First-principles data

compound & case & theory & remark & result \\
\hline
hydroxylated m-ZrO₂(1̄11) slab carrying 4.5 bridging OH per nm² & reaction Ru(acac)2(CO)2 → Ru(acac)(CO)2* + acac* (Ru(acac)2(CO)2 = bis(acetylacetonato)dicarbonylruthenium), surface cell area 1.33 nm², p = 10 Pa & transition-state theory on HSE06-D3(BJ)//r²SCAN+rVV10 & r2SCAN+rVV10 missed its lab check on sticking probabilities; a higher saddle may lie on the way; crowded by its periodic images; includes a rearrangement of the surface; the adsorbed molecule has a nearly broken bond & activation energy for reaction out of the adsorbed state from the Arrhenius equation at 250 °C 1.26 eV; base-10 logarithm of the unimolecular rate constant from the adsorbed state in s⁻¹ at 250 °C 1.9; log10 of the forward turnover frequency in s⁻¹ at 250 °C, neglecting the reverse reaction 1.9 \\
bare (100) face of TiN & reaction C4H10O3P* + H2O → BuPO3H2 + OH* at a full inhibitor layer of butylphosphonic acid (bound by BuPO3H2 → PC4H10O3* + ½ H2; 5.6 per nm²), 1.78 nm² periodic slab model & optB88-vdW//r²SCAN+rVV10 & r2SCAN+rVV10 missed its lab check on layers' densities and losses & energy of the adsorbed products relative to the separated reactants 1.18 eV; net reaction energy with reactants and products at infinite separation 2.20 eV; energy cost of desorbing the volatile by-product 1.03 eV \\
m-HfO₂(1̄11) with surface chlorine in both bridging (6.9 nm⁻²) and terminal (2.3 nm⁻²) positions & reaction Cl* + aniline → NHPh* + HCl, surface cell area 1.31 nm², p = 10 Pa & transition-state theory on rev-vdW-DF2//r²SCAN+rVV10 & this method missed its lab check on sticking probabilities; a lower path may exist; includes the strain of a crowded layer; the saddle may be that of another motion & activation energy for reaction out of the adsorbed state from the Arrhenius equation at 250 °C 1.47 eV; base-10 logarithm of the unimolecular rate constant from the adsorbed state in s⁻¹ at 250 °C -2.9; base-10 logarithm of the reverse rate coefficient in s⁻¹ at 250 °C 7.0; log10 of the reactive uptake coefficient at 250 °C -15.4 \\
W(110), with half a layer of O in threefold hollows (2×1) & inhibitor layer of butanethiol (bound by BuSH → C4H9S* + ½ H2), 1.70 nm² cell & RPBE//r²SCAN+rVV10 & r2SCAN+rVV10 missed its lab check on layers' densities and losses & full-layer coverage, until sites run out or further molecules gain over 1.3 eV less than the first 4.7 molecules per nm² \\
bare Co(0001) surface & reaction Ru(acac)2(CO)2 → Ru(acac)(CO)2* + acac* (Ru(acac)2(CO)2 = bis(acetylacetonato)dicarbonylruthenium), 1.47 nm² periodic slab model & r²SCAN+rVV10 & - & QTAIM charge of the reacting Ru atom at the transition state 0.91 e \\
hydroxylated rutile SnO2(110), with 4.7 terminal OH and 4.7 bridging OH per nm² & reaction Ru(dmbd)(CO)3 → Ru(dmbd)(CO)2* + CO (Ru(dmbd)(CO)3 = tricarbonyl(2,3-dimethylbutadiene)ruthenium), 1.29 nm² cell & rev-vdW-DF2//r²SCAN+rVV10 & r2SCAN+rVV10 missed its lab check on barriers; sensitive to the slab's thickness & activation barrier relative to the adsorbed state 1.29 eV; ETS relative to the separated reactants 0.76 eV \\
amorphous Si₃N₄ with surface densities of 4.3 NH₂ and 4.3 NH per nm² & bis(ethylcyclopentadienyl)ruthenium adsorbed on a full inhibitor layer of pinacolborane (bound by HBpin + H* → BC6H12O2* + H2; 1.7 per nm²), less one molecule per cell,, 1.16 nm² periodic slab model & rev-vdW-DF2//r²SCAN+rVV10 & not checked against measurements; one patch of a glass that a learned potential made; the slab has a lower form & E_ads of the molecule (negative = bound) -1.05 eV \\
amorphous Al2O3 with 7.2 OH per nm² & reaction O-H* + InMe3 → O-InMe2* + CH4 (InMe3 = trimethylindium) at a full inhibitor layer of (dimethylamino)trimethylsilane (bound by SiMe3(NMe2) + H* → SiC3H9* + C2H7N; 2.7 per nm²), 1.11 nm² cell & optB88-vdW//r²SCAN+rVV10 & not checked against measurements; from a constrained structure, not a true saddle; one patch of a glass that a learned potential made; the slab has a lower form & ETS relative to the separated reactants 0.32 eV; activation barrier relative to the adsorbed state 1.15 eV; inhibitor-induced shift in transition-state energy (inhibited minus uninhibited surface, each at its best site) 1.20 eV \\
bare Ru(0001) surface & reaction [C6H5O3P]H* + Ru(EtCp)2 → [C6H5O3P]Ru(EtCp)* + EtCpH (Ru(EtCp)2 = bis(ethylcyclopentadienyl)ruthenium) at a full inhibitor layer of phenylphosphonic acid (bound by PhPO3H2 → PC6H6O3* + ½ H2; 1.9 per nm²), 1.57 nm² periodic slab model & r²SCAN+rVV10 & not checked against measurements; from a constrained structure, not a true saddle & ETS relative to the separated reactants 0.01 eV; activation barrier relative to the adsorbed state 1.26 eV \\
amorphous Ta2O5 with 4.7 OH per nm² & reaction Mo(MeCp)(CO)2(NO) → Mo(CO)2(NO)* + MeCp* (Mo(MeCp)(CO)2(NO) = dicarbonyl(methylcyclopentadienyl)(nitrosyl)molybdenum), 1.27 nm² cell & HSE06-D3(BJ)//r²SCAN+rVV10 & r2SCAN+rVV10 missed its lab check on barriers; one patch of a glass that a learned potential made; the saddle may be that of another motion; the slab has a lower form & activation barrier relative to the adsorbed state 1.97 eV; ETS relative to the separated reactants 0.45 eV \\
amorphous WO₃ surface bearing 4.1 OH groups per square nanometer, a model of the native oxide on W metal & HfCl4 adsorbed on a full inhibitor layer of butylphosphonic acid (bound by BuPO3H2 + OH* → PC4H10O3* + H2O; 1.4 per nm²), less one molecule per cell,, surface cell area 1.46 nm², p = 10 Pa & transition-state theory on r²SCAN+rVV10 & not checked against measurements; one patch of a glass that a learned potential made; with estimated vibrations & common logarithm of the fraction of sites occupied by the intact molecule at equilibrium at 250 °C, disregarding reactions -2.0 \\
Si(100)-(2×1) surface with one OH and one H per dimer and all OH groups aligned on one side of the row & reaction O-H* + RuCp2 → O-Ru(C5H5)* + CpH (RuCp2 = bis(cyclopentadienyl)ruthenium), surface cell area 1.18 nm², p = 10 Pa & transition-state theory on optB88-vdW//r²SCAN+rVV10 & r2SCAN+rVV10 missed its lab check on sticking probabilities; with estimated vibrations & activation energy for reaction out of the adsorbed state from the Arrhenius equation at 250 °C 1.91 eV; base-10 logarithm of the unimolecular rate constant from the adsorbed state in s⁻¹ at 250 °C -6.0; base-10 logarithm of the reverse rate coefficient in s⁻¹ at 250 °C 4.7; log10 of the reactive uptake coefficient at 250 °C -15.0 \\
amorphous SiO2 with 4.1 OH per nm² & reaction [C6H5O]* + MoCl5 → Cl* + [C6H5O]MoCl4 at a full inhibitor layer of phenol (bound by phenol + OH* → C6H5O* + H2O; 4.1 per nm²), less one molecule per cell,, 1.45 nm² cell, gas at 10 Pa & transition-state theory on r²SCAN+rVV10 & not checked against measurements; one patch of a glass that a learned potential made; the slab has a lower form; with estimated vibrations & EA (Arrhenius) for volatile product desorption at 400 °C 0.88 eV; base-10 logarithm of the Arrhenius A factor for release of the gaseous product from the surface, in s⁻¹, at 400 °C 19.6; common logarithm of k_des in s⁻¹ for the volatile product at 400 °C 13.0 \\
hydroxylated wurtzite ZnO(0001), with 5.6 bridging OH per nm² & reaction O-H* + MoF6 → O-MoF5* + HF (with that O pulled off the surface in the product's settled form), 1.08 nm² cell & rev-vdW-DF2//r²SCAN+rVV10 & not checked against measurements; the polar slab has an unscreened field & energy of the adsorbed products relative to the separated reactants -2.26 eV; net reaction energy with reactants and products at infinite separation -1.72 eV; overall reaction energy, separated reactants to separated products (annealed surface) -1.95 eV; energy cost of desorbing the volatile by-product 0.54 eV \\
native oxide of molybdenum, modeled as amorphous MoO₃ with 4.1 OH per nm² & reaction MoCl5 → MoCl4* + Cl* at a full inhibitor layer of pyridine (bound by pyridine → C5H4N* + H*; 2.0 per nm²), 1.46 nm² periodic slab model & r²SCAN+rVV10 & not checked against measurements; a surface atom is drawn up, over an unknown barrier; its electronic state is in doubt; may be too low, as electrons probably enter the slab's coarsely sampled conduction band; one patch of a glass that a learned potential made & energy of the adsorbed products relative to the separated reactants -2.33 eV \\
wurtzite CoO(0001) with 5.7 bridging OH per nm² (a model of native cobalt oxide) & reaction Ru(tmm)(CO)3 → Ru(tmm)(CO)2* + CO (Ru(tmm)(CO)3 = tricarbonyl(trimethylenemethane)ruthenium) at a full inhibitor layer of 3-hexyne (bound by hexyne + H* → C6H11*; 2.8 per nm²), 1.40 nm² periodic slab model & optB88-vdW//r²SCAN+rVV10 & not checked against measurements; from a constrained structure, not a true saddle; this method nearly closes the oxide's gap & ETS relative to the separated reactants 3.57 eV; activation barrier relative to the adsorbed state 4.09 eV; inhibitor-induced shift in transition-state energy (inhibited minus uninhibited surface, each at its best site) 2.95 eV \\
bare Cu(111) & RuO4 adsorbed on a full inhibitor layer of butyltrihydroxysilane (bound by Si(nBu)(OH)3 → SiC4H11O3* + ½ H2; 5.4 per nm²), 1.48 nm² cell, gas at 10 Pa & transition-state theory on optB88-vdW//r²SCAN+rVV10 & not checked against measurements; the reference layer relaxed to a lower form; with estimated vibrations & common logarithm of the fraction of sites occupied by the intact molecule at equilibrium at 250 °C, disregarding reactions -7.4 \\
bare Mo(110) surface & reaction [C5H4N]* + MoF6 → F* + [C5H4N]MoF5* at a full inhibitor layer of pyridine (bound by pyridine → C5H4N* + ½ H2; 4.6 per nm²), 1.54 nm² periodic slab model & r²SCAN+rVV10 & not checked against measurements; from a constrained structure, not a true saddle; the adsorbed precursor is ionized, so this holds only at about one per cell & activation barrier relative to the adsorbed state 1.49 eV \\